DFT results

compound & symmetry & case & functional & remark & result & lab value \\
\hline
TiS2 & R-3m & - & HSE06+D3 & - & calculated band gap 0.42 eV & TiS2 (C6, P-3m1): optical gap 0.7 eV (298 K, Ti1+xS2, x near 0) \\
LiSr12Cu11Sc12Se36 & Imm2 & - & r2SCAN & - & density 5.21 g/cm³; energy above competing phases 4 meV/atom; cohesive energy 4.57 eV/atom & - \\
Zr2La2O7 & Fd-3m, No. 227 & - & G0W0 with the Bethe-Salpeter equation (from r²SCAN) & - & calculated optical gap by G0W0 and the Bethe-Salpeter equation 5.52 eV; energy of the lowest direct exciton by G0W0 and the Bethe-Salpeter equation 5.55 eV; calculated binding energy of the exciton that the optical gap counts 0.50 eV & - \\
Ti5ZrC3 & C2/m, No. 12 & isolated Co impurity & r2SCAN & - & heat of solution of Co 0.78 eV; heat of solution of Co at saturation 1.60 eV; change of volume by one atom of Co 10.1 Å³ & - \\
Cu8Ge7SiO8N8 & Cm & - & r²SCANh & - & calculated band gap with spin-orbit coupling 2.18 eV; density 5.12 g/cm³; energy above competing phases 100 meV/atom & - \\
Ga2GeO5 & P-1 & - & G₀W₀@r²SCAN, before the exciton & - & calculated band gap by G0W0, before the exciton 5.38 eV & - \\
ZrSnSe4 & Imm2 & - & r2SCAN & - & volume 27.8 Å³ per atom & - \\
inverse Heusler CoMn2Si & F-43m, No. 216 & - & r2SCAN & - & bulk modulus 168 GPa & - \\
Hf6Co16Ge7 & Fm-3m & (110) surface & r²SCAN+rVV10 & - & surface energy 2.43 J/m² & - \\
NaLa4Te5 & Immm & - & r2SCAN & - & adsorption energy of H by r2SCAN 0.16 eV; adsorption energy of Cl by r2SCAN -2.23 eV & - \\
V8CrSc7O32 & C2, No. 5 & - & HSE06 & - & calculated band gap 3.51 eV & - \\
Sn8TiZn7Cu16Se24S8 & P1, No. 1 & - & r2SCAN & - & volume 22.4 Å³ per atom & - \\
defect chalcopyrite Ga2CdTe4 & I-4, No. 82 & - & G₀W₀@r²SCAN (with r²SCAN's spin-orbit coupling added) & - & calculated least direct gap by G0W0 with spin-orbit coupling 2.00 eV; calculated excess of the least direct gap over the band gap by G0W0 with spin-orbit coupling 0.00 eV & - \\
TaRbB2O6 & Pmn21, No. 31 & - & HSE06+D3 & - & volume 13.7 Å³ per atom & - \\
K2AuSb & Cmcm & - & r2SCAN & - & formation energy -0.62 eV per atom & - \\
Ga2Mg2O5 & Ima2, No. 46 & - & r²SCAN+rVV10, averaged at 300 K & - & mean hole mass 1.00 mₑ & - \\
WSr3N3 & P63/m, No. 176 & - & r2SCAN & - & volume 20.8 Å³ per atom & - \\
Tm2SrO4 & Pnma, No. 62 & - & r2SCAN & - & density 8.32 g/cm³; energy above competing phases -21 meV/atom & - \\
Ru3Ge7 & Im-3m & - & r2SCAN & - & shear modulus 31 GPa; Young's modulus 86 GPa & - \\
Mo3Si4 & I4/mmm, No. 139 & (0 0 1) facet & r2SCAN & - & surface energy 2.36 J/m² & - \\
AlTa3C & Cmcm, No. 63 & (1 3 0) facet & r2SCAN & - & adsorption energy of F by r2SCAN -1.948 eV & - \\
TiSc3N4 & Cmmm, No. 65 & interstitial O atom (O(i)) & r2SCAN & - & binding energy of one added O atom -0.14 eV; volume that one added O atom takes up 13.1 Å³; change of the cell's net moment with one O atom added 0.00 μB & - \\
ordered W0.5Mo0.5Si2 & P4/mmm, No. 123 & (1 1 0) facet & r2SCAN & - & surface energy 2.37 J/m² & - \\
SnAuNa & Pnma, No. 62 & neutral Na-site vacancy (VNa), Na-rich & r2SCAN & - & formation energy 1.43 eV & - \\
geikielite (MgTiO3) & R-3 & - & r2SCAN & - & formation energy -3.24 eV per atom & formation enthalpy -1573 kJ/mol (geikielite, rhombohedral, 298 K) \\
Sn2PdY & Cmcm, No. 63 & (0 2 1) facet & r2SCAN & - & work function 3.32 eV & - \\
Fe15O16 & P1, No. 1 & - & r²SCAN+U & - & largest atomic moment 3.94 μB; magnetisation 0.14 T; lead of parallel spins over the best other order -58 meV per magnetic atom & - \\
GaPd3Li4 & R3m, No. 160 & - & r2SCAN & - & bulk modulus 72 GPa & - \\
half-Heusler ScNiBi & F-43m & (110) surface & r²SCAN+rVV10 & - & semilocal electron affinity 3.65 eV; semilocal ionisation energy 3.90 eV & - \\
Zn2Ge2AsP3 & C2 & - & a search for surface states (r²SCAN) & may differ on a face or cut of like energy & calculated reach of empty surface states into the gap 0.70 eV; calculated reach of filled surface states into the gap 0.00 eV; calculated part of the gap that surface states fill 0.70 eV & - \\
Hf7SiO16 & P1, No. 1 & interstitial C atom (C(i)) & r2SCAN & - & volume that one added C atom takes up 21.1 Å³; change of the cell's net moment with one C atom added 0.00 μB & - \\
Ni3Y2 & Cmce, No. 64 & (0 1 0) facet & the study of adsorption in HSE06+D4 (starting from r²SCAN's structures) & - & adsorption energy of H by HSE06+D4 -0.88 eV; adsorption energy of CO by HSE06+D4 -2.77 eV; adsorption energy of H less that of CO by HSE06+D4 1.88 eV & - \\